First-principles data

| compound | space group | case | theory | ΔE_sub [eV] |
|---|---|---|---|---|
| Ba1 Pt1 Si3 | #107 | lanthanum substituting for barium (LaBa), 1-in-5 replacement | DFT-PBEsol | -1.11 |